compound & case & functional & remark & net Hf atom uptake per ALD cycle at 100 °C [atoms/nm²] & net Si atom uptake per ALD cycle at 100 °C [atoms/nm²] & net Hf atom uptake per ALD cycle at 200 °C [atoms/nm²] & net Si atom uptake per ALD cycle at 200 °C [atoms/nm²] & net Hf atom uptake per ALD cycle at 300 °C [atoms/nm²] & net Si atom uptake per ALD cycle at 300 °C [atoms/nm²] \\
\hline
thermal ALD of HfSi on Si-terminated HfSi(210) (axes b < c < a) from HfI4, then Si2H6 & doses: 10 Pa for 2 s then 100 Pa for 10 s, with 5 s purges & a mean-field microkinetic model on RPBE//rev-vdW-DF2 (worse than guessing on published processes) & this model missed its lab check; some by-products' volatility is assumed; no growth of HfSi; that may be false, as this functional puts deposition too far uphill & 0.00 & 0.00 & 0.00 & 0.00 & 0.00 & 0.00 \\